First-principles data

| crystal | symmetry | system | functional | result |
|---|---|---|---|---|
| Ir3In2Al | P4/mmm | +3.6% biaxial strain in the (001) plane, other dimensions held | PBEsol | D(E) averaged from about 0.2 eV below to about 0.2 eV above E_F 0.348 states/eV per atom; energy difference ΔE with respect to the unstrained lattice 52.45 meV atom⁻¹; average in-plane stress (tensile positive) 13.78 GPa |
| CMoNNb | R3m, no. 160 | - | PET-OMat-S (machine-learned potential) | K_0 254 GPa |
| Ti5Zr | P-62m, no. 189 | on the lattice of Ti5Ta | optB88-vdW | D(E) averaged from about 0.2 eV below to about 0.2 eV above E_F 1.156 states/eV per atom |
| YCl | R-3m | - | PBEsol | volume per atom 28.7 Å^3/atom |
| MgRuO4F | C2/m | - | r2SCAN | volume per atom 15.0 Å^3/atom |
| Y3Ru2Au | P4/mmm | - | PBEsol | K_0 112 GPa |
| Al3CdRu2 | Cmmm, no. 65 | - | LAK | D(E) averaged from about 0.2 eV below to about 0.2 eV above E_F 0.297 states/eV per atom |
| Ca2LaCu | P4mm | - | r2SCAN | formation enthalpy -0.02 eV per atom |